palladium telluride PdTe2 (space group P-3m1, trigonal), +2.4% biaxial strain in the (0001) plane
functional: CHGNet 0.3.0 (machine-learned potential)
lowest optical phonon at the zone centre (negative if imaginary): 65.83 cm⁻¹

Sc2InGaO6 (space group R3), -0.75% biaxial strain in the (0001) plane
functional: DFT-PBEsol
strain normal to the (0001) plane: 0.723 %